Calculated properties

the reaction Ni(tmeda)Cl2* → Ni(tmeda)Cl* + Cl* on Al/Ni-terminated NiAl(110) precovered with 3.0 CH3CH(CH2)CH3 per nm², 1.64 nm² cell, tmeda: tetramethylethylenediamine by rev-vdW-DF2 (remark: this method missed its lab check on clean surfaces' barriers; the barrier may be far too high, as the path may not begin at the reactant's lowest pose; any barrier to entering the layer is left out) -> transition-state energy referenced to the vapour-phase reactant -0.80 eV
hydroxylated m-HfO<sub>2</sub>(-111) with 2.3 terminal and 2.3 bridging OH groups per nm², band of the O-H stretch of hydrogen-bonded OH bonded to two Hf (3 modes per cell) at the reacting site before the step O-H* + TaCl5 → O-TaCl4* + HCl, computational cell 1.3 nm² in area by rev-vdW-DF2 (remark: such values missed their lab check in r2SCAN+rVV10) -> intensity-weighted mean harmonic frequency 2946 cm-1